Calculated properties

With PBEsol, we obtain for SiGe (Imm2) (+1.6% uniaxial strain along [100]) (remark: doubtful: the gap is so narrow that the bands may be inverted) a directionally averaged hole effective mass (harmonic mean) of 0.155 m_0.